DFT results

Crystal  Symmetry  Theory  Remark  Enthalpy of formation [eV per atom]
Mg6SeS5  Pm, #6  PET-OMAD-S+D3(BJ) (machine-learned potential)  -  -1.44
Sc-Zr-Cu compound Sc4ZrCu5  P4/mmm, #123  DFT-r2SCAN  -  -0.24
Nb3CN2  Immm, #71  AM05  doubtful: it includes the strain energy of another functional's geometry  -1.09
Ca8Rh  Fm-3m  PET-OMat-S (machine-learned potential)  -  -0.13
Y-Zn-Al compound Y2ZnAl  P4/mmm, #123  SevenNet-l3i5 (machine-learned potential)  -  -0.41
Cd2HgS2Te  I-4m2, #119  DFT-HSE06  -  -0.51
NaTePO5  P-1, #2  DFT-r2SCAN  -  -2.00
Ti4Rh2Pt2Cu3AgAl4  I-42m, #121  DFT-HSE06  -  -0.74